Te substituting for Se (5-fold site) in IrIn6Se2S in P1 (1 in 6) was studied in SG4, where its electronic density of states near the Fermi level (within about 0.4 eV) equals 0.218 states/eV per atom.

Within TM, a Ta substitutional on vanadium (Ta_V) in Mo2 S4 V1 in P1̄ (on 1 of 4 sublattice sites) (remark: doubtful: the cells may differ in a second way, such as a distortion that only some of them made, so their differences needn't come from the stated change) is found to have an electronic density of states near the Fermi level (within about 0.4 eV) of 0.444 states/eV per atom.

Within r2SCAN meta-GGA, Ga3 Hf1 Ir1 Zr1 in R3m is found to have an electronic density of states near the Fermi level (within about 0.4 eV) of 0.559 states/eV per atom and an enthalpy of mixing ΔH_mix from the R3̄m end members Hf₂IrGa₃ and Zr₂IrGa₃ of 1.236 meV/atom.

An Ag substitutional on Mg (AgMg) in Au2 Mg1 Y1 in P6₃/mmc (on 1 of 8 sublattice sites) was studied in DFT-LDA, where its electronic density of states near the Fermi level (within about 0.4 eV) equals 0.529 states/eV per atom.

Within HISS, Ag2 As1 Se4 Sn1 in P1 is found to have an electronic density of states near the Fermi level (within about 0.4 eV) of 0.329 states/eV per atom.

A neutral missing Pd atom (VPd) in F5 Pd1 in C2/c (36-atom host supercell) was studied in r²SCAN+D3(BJ), where its electronic density of states near the Fermi level (within about 0.4 eV) equals 0.844 states/eV per atom.

Within r²SCAN+SOC, a Cd substitutional on Zn (CdZn) in Ag1 Ba4 Zn1 in P4/mmm (on 1 of 4 sublattice sites) is found to have an electronic density of states near the Fermi level (within about 0.4 eV) of 0.989 states/eV per atom.

Within BEEF-vdW, Sr2CaPt4Ga3 in C222 is found to have an electronic density of states near the Fermi level (within about 0.4 eV) of 0.482 states/eV per atom.

Sb substituting for Sn in A15 V3Sn in Pm-3n (1 in 8) was studied in HSE06 hybrid DFT, where its electronic density of states near the Fermi level (within about 0.4 eV) equals 0.801 states/eV per atom.

A Cd substitutional on Sn (CdSn) (site 2 of 2) in Fe1 Sn2 in Fmmm (on 1 of 24 sublattice sites) was studied in DFT (PBEsol), where its electronic density of states near the Fermi level (within about 0.4 eV) equals 0.557 states/eV per atom, its total spin moment per cell equals 0.000 μ_B and its highest spin moment of any atom equals 1.716 μ_B.

Cu substituting for Co in Fe5Co in P4/mmm (1 in 4) was studied in mBEEF, where its electronic density of states near the Fermi level (within about 0.4 eV) equals 0.686 states/eV per atom, its spin polarization ratio near the Fermi energy equals -35.35 %, its total spin moment per cell equals 57.24 μ_B and its highest spin moment of any atom equals 2.753 μ_B.

A La substitutional on Hf (LaHf) (next to 3 S and 3 Se) in Hf4 S4 Se1 Te3 in P3m1 (on 1 of 12 sublattice sites) was studied in MS1, where its electronic density of states near the Fermi level (within about 0.4 eV) equals 0.220 states/eV per atom.

Within r2SCAN meta-GGA, Fe2 Ge1 P1 Y1 in I4mm is found to have an electronic density of states near the Fermi level (within about 0.4 eV) of 0.594 states/eV per atom.

Within DFT-LDA, Cu2GeS2Se in Imm2 is found to have an electronic density of states near the Fermi level (within about 0.4 eV) of 0.107 states/eV per atom.

Within DFT (PBEsol), B1 Pt2 in Fddd is found to have an electronic density of states near the Fermi level (within about 0.4 eV) of 0.308 states/eV per atom.

C1 Si4 in I4₁/amd was studied in rVV10, where its electronic density of states near the Fermi level (within about 0.4 eV) equals 0.096 states/eV per atom.

Within BEEF-vdW, Mn substituting for Ni in TaNbNi in Fmmm (1 in 12) is found to have an electronic density of states near the Fermi level (within about 0.4 eV) of 1.038 states/eV per atom.

An In substitutional on Au (InAu) (site 4 of 5) in Au5 Ge3 Sr4 in Cm (on 1 of 15 sublattice sites) was studied in HSE06 hybrid DFT, where its electronic density of states near the Fermi level (within about 0.4 eV) equals 0.269 states/eV per atom.

Within DFT (PBEsol), Au1 Pt1 W1 in P4/nmm is found to have an electronic density of states near the Fermi level (within about 0.4 eV) of 0.428 states/eV per atom.

In1 Pd6 W1 in P4/mmm was studied in r2SCAN meta-GGA, where its electronic density of states near the Fermi level (within about 0.4 eV) equals 0.621 states/eV per atom.

La1 Rh1 Si2 in C2/c was studied in HSE06 hybrid DFT, where its electronic density of states near the Fermi level (within about 0.4 eV) equals 0.410 states/eV per atom.

A Pd substitutional on Pt (PdPt) in Ag1 Pt2 in I4/mmm (on 1 of 18 sublattice sites) was studied in DFT (PBEsol), where its electronic density of states near the Fermi level (within about 0.4 eV) equals 1.050 states/eV per atom.

Within HSE06 hybrid DFT, a P substitutional on Se (PSe) (site 2 of 2) in S1 Sc4 Se3 in Cmmm (on 1 of 12 sublattice sites) is found to have an electronic density of states near the Fermi level (within about 0.4 eV) of 0.386 states/eV per atom.

A Fe substitutional on Ni (FeNi) (site 1 of 4) in Ge3 Ni4 Si1 Ti4 in Pm (on 1 of 8 sublattice sites) was studied in vdW-DF2, where its electronic density of states near the Fermi level (within about 0.4 eV) equals 0.676 states/eV per atom, its spin polarization ratio near the Fermi energy equals -3.91 %, its total spin moment per cell equals 1.028 μ_B and its highest spin moment of any atom equals 0.868 μ_B.